Computed values

formula & space group & case & theory & remark & result \\
\hline
SnPbSi2Ge4 & P3m1 & 2 + 2 superlattice & PET-OMAD-S (machine-learned potential) & - & ΔE_f 0.17 eV per atom \\
PbI2 & - & free-standing 2D crystal, two layers, parallel, I over I & r²SCAN+D3(BJ) & - & electron affinity (EA) 3.63 eV \\
Ba2CuO2Te & P4/mmm & - & MACE-MPA-0 (machine-learned potential) & - & ΔE_f -1.77 eV per atom \\
ZrScRu6C2 & P4/mmm & 2 + 2 superlattice & PBE & - & volume 13.6 Å^3/atom \\
Li2SeO3 & Cc & - & PBE & - & theoretical energy band gap 3.70 eV \\
HfZrTiSnO8 & P2 & 1 + 1 superlattice & PBEsol & - & average bond length from Ti to its 6 closest atoms 1.973 angstrom; average bond length from Sn to its 6 closest atoms 2.070 angstrom \\
ZrSnSe2S2 & P3m1 & 2 + 2 superlattice & PBE0 & - & theoretical energy band gap 1.96 eV \\
PtRuNi2Ge4 & Pm & - & PBEsol & doubtful: it relaxed to a cell whose proportions differ from the given one's by over 8% & volume 14.5 Å^3/atom \\
ordered Si0.375Ge0.375Sn0.25 & Pc & 2 + 2 superlattice & r2SCAN & - & volume 24.6 Å^3/atom \\
ordered MnSb0.5As0.5 & P-3m1 & 4 + 4 superlattice & MACE-MPA-0 (machine-learned potential) & - & ΔE_f -0.15 eV per atom \\
ordered InMg0.5Zn0.5SiN3 & P1 & 1 + 1 superlattice & PET-OMat-S+D3(BJ) (machine-learned potential) & - & volume 12.0 Å^3/atom \\
MoSe2 & - & sheet, two layers, parallel, Se over a hollow & PBE+D3(BJ) & - & a-axis length 3.283 angstrom; avg. NN distance r_NN 2.529 angstrom; thickness d from the bottommost to the topmost atom 9.712 angstrom; interlayer separation d (center to center) 6.361 angstrom \\